Simulation summary

[GGA-PBE] LiTlSnAs2 (P-4m2): calculated energy band gap = 0.0 eV
[PBE0@PBE] Mg₂SnGeO₆ (R3), at 2 GPa: calculated energy band gap = 5.8 eV
[GGA-PBE] SnGe₂SeTe₂ (P3m1), +5.4% shear strain between [0001] and [1-100]: calculated energy band gap = 0.4 eV
[GGA-PBE] Rb2SnO2 (P212121), -1% biaxial strain in the (001) plane: calculated energy band gap = 2.2 eV